We ran PBE on monoclinic CrHf₃N₄ (C2/m) and found that its density of states within about 0.2 eV of the Fermi energy is 0.253 states/eV per atom, its spin polarization ratio near the Fermi energy is -51.19 % and its highest spin moment of any atom is 1.045 μB.
When orthorhombic In₂Sr₄PN (Amm2) (uniaxial [100] strain of +1%) is calculated with r²SCAN (remark: doubtful: the average over energy may be far from the value at the Fermi level itself, and can even change the other way), the density of states within about 0.2 eV of the Fermi energy is 0.464 states/eV per atom.
We ran LAK on cubic Tl₄Pt (Im3̄m) (under 2 GPa pressure) and found that its density of states within about 0.2 eV of the Fermi energy is 0.618 states/eV per atom.
We ran SCAN on hexagonal TaP (P6̄m2) and found that its density of states within about 0.2 eV of the Fermi energy is 0.143 states/eV per atom.
We ran r²SCAN on Pt4SiGe3 (Pm) (+0.5% biaxial strain in the (100) plane) and found that its density of states within about 0.2 eV of the Fermi energy is 0.229 states/eV per atom.
We ran LDA (VWN) on ZrTi3NbN5 (I4mm) and found that its density of states within about 0.2 eV of the Fermi energy is 0.409 states/eV per atom.
When cubic HgTi₃ (Pm3̄n) (constrained to the Ti₃Ir lattice) is calculated with r²SCAN, the density of states within about 0.2 eV of the Fermi energy is 0.698 states/eV per atom.
We ran vdW-DF-cx on cubic HgAuPd₂ (Fm3̄m) and found that its density of states within about 0.2 eV of the Fermi energy is 0.284 states/eV per atom and its mean Fermi velocity ⟨vF⟩ is 7.948 10⁵ m/s.
We ran LDA on orthorhombic Ti₂SiGe (Pmmm) and found that its density of states within about 0.2 eV of the Fermi energy is 0.564 states/eV per atom.
When CdSe (Fm-3m) is calculated with PBEsol (remark: doubtful), the density of states within about 0.2 eV of the Fermi energy is 0.200 states/eV per atom.
When tetragonal NiCo₅Ru₂ (P4/mmm) is calculated with LDA, the density of states within about 0.2 eV of the Fermi energy is 1.393 states/eV per atom, the spin polarization ratio near the Fermi energy is -20.58 % and the highest spin moment of any atom is 1.524 μB.
When orthorhombic Sn₂CGe (Pmn2₁) is calculated with PBEsol, the density of states within about 0.2 eV of the Fermi energy is 0.093 states/eV per atom.
We ran PBEsol on CdCoO3 (P4/mmm) (at 8 GPa) and found that its density of states within about 0.2 eV of the Fermi energy is 0.632 states/eV per atom, its spin polarization ratio near the Fermi energy is -75.02 % and its highest spin moment of any atom is 1.632 μB.
When rhombohedral Sb (R-3m) (-0.75% uniaxial strain along [0001]) is calculated with PBE+SOC (remark: doubtful: the k-mesh, or the interpolation on it, may be too coarse), the density of states within about 0.2 eV of the Fermi energy is 0.061 states/eV per atom.
When infinite-layer CuCaO₂ is calculated with PBEsol, the density of states within about 0.2 eV of the Fermi energy is 0.175 states/eV per atom and the mean Fermi velocity ⟨vF⟩ is 6.715 10⁵ m/s.
When rhombohedral MgSnTe₂ (R3̄m) is calculated with rSCAN (remark: doubtful), the density of states within about 0.2 eV of the Fermi energy is 0.033 states/eV per atom.
We ran rev-vdW-DF2 on 1T-TiSe2 (P-3m1) (-1.6% biaxial strain in the (0001) plane) and found that its density of states within about 0.2 eV of the Fermi energy is 0.322 states/eV per atom, its mean Fermi velocity ⟨vF⟩ is 4.124 10⁵ m/s, its E(ε) − E(0) is 4.894 meV per atom and its average in-plane stress (tensile positive) is -2.101 GPa.
We ran r2SCAN+rVV10 on tetragonal TaSbS₅ (I4mm) and found that its density of states within about 0.2 eV of the Fermi energy is 0.413 states/eV per atom.
When orthorhombic Ni₂PtFe (Pmma) (+3% (100) biaxial strain, out-of-plane dimension fixed) is calculated with LAK, the density of states within about 0.2 eV of the Fermi energy is 0.501 states/eV per atom, the spin polarization ratio near the Fermi energy is -55.43 % and the highest spin moment of any atom is 3.428 μB.
We ran revPBE on a two-dimensional crystal of WNbS₂Se₂ and found that its density of states within about 0.2 eV of the Fermi energy is 0.523 states/eV per atom.
When AuAgGa2 (Fm-3m) (at 6 GPa) is calculated with PBEsol+D3(BJ), the density of states within about 0.2 eV of the Fermi energy is 0.384 states/eV per atom and the mean Fermi velocity ⟨vF⟩ is 10.04 10⁵ m/s.
When trigonal RePdTe₄ (P3̄m1) (under 1.5 GPa pressure) is calculated with rev-vdW-DF2, the density of states within about 0.2 eV of the Fermi energy is 0.894 states/eV per atom.
We ran PBE on rhombohedral BiCd₂Cl (R3̄m) and found that its density of states within about 0.2 eV of the Fermi energy is 0.326 states/eV per atom and its mean Fermi velocity ⟨vF⟩ is 6.851 10⁵ m/s.
When tetragonal Sn₂Ag₃Ni₃ (P4mm) (under +1.5% shear between [110] and [001]) is calculated with PBEsol, the density of states within about 0.2 eV of the Fermi energy is 0.580 states/eV per atom, the E(ε) − E(0) is 0.552 meV per atom and the stress in shear is 0.753 GPa.
We ran PBEsol on CuAu-type PtNi and found that its density of states within about 0.2 eV of the Fermi energy is 1.464 states/eV per atom, its mean Fermi velocity ⟨vF⟩ is 3.618 10⁵ m/s, its ħω_p (directional average) is 7.545 eV, its Drude plasma frequency for light polarized in the basal plane is 7.198 eV, its intraband plasma frequency ωp (E ∥ c) is 8.194 eV and its product of resistivity and electron mean free path, averaged over directions is 4.111 10⁻¹⁶ Ω m².
We ran LAK on InGa2BAs4 (P3m1) and found that its density of states within about 0.2 eV of the Fermi energy is 0.042 states/eV per atom.
When orthorhombic HfSiCSn (Pmm2) is calculated with PBE, the density of states within about 0.2 eV of the Fermi energy is 0.717 states/eV per atom.
We ran RPBE on Cu and found that its density of states within about 0.2 eV of the Fermi energy is 0.292 states/eV per atom and its mean Fermi velocity ⟨vF⟩ is 10.96 10⁵ m/s.
When Ca (Im-3m) is calculated with WC, the density of states within about 0.2 eV of the Fermi energy is 1.691 states/eV per atom and the mean Fermi velocity ⟨vF⟩ is 2.987 10⁵ m/s.
When hexagonal close-packed Rh (under 6 GPa pressure) is calculated with LDA, the density of states within about 0.2 eV of the Fermi energy is 1.513 states/eV per atom and the mean Fermi velocity ⟨vF⟩ is 4.131 10⁵ m/s.
We ran r²SCAN on Ag3Cu3Sn2 (Pmm2) (+1% biaxial strain in the (001) plane) and found that its density of states within about 0.2 eV of the Fermi energy is 0.254 states/eV per atom and its average in-plane stress (tensile positive) is 1.030 GPa.
When TiW (Cmmm) (+3.6% uniaxial strain along [001], other dimensions held) is calculated with r²SCAN, the density of states within about 0.2 eV of the Fermi energy is 1.391 states/eV per atom and the mean Fermi velocity ⟨vF⟩ is 3.880 10⁵ m/s.